{"formula": "Ag2LaCd", "sg": "R-3m, no. 166", "xc": "r²SCAN", "density of states within about 0.2 eV of the Fermi level [states/eV per atom]": 0.768, "mean Fermi velocity [10⁵ m/s]": 4.655}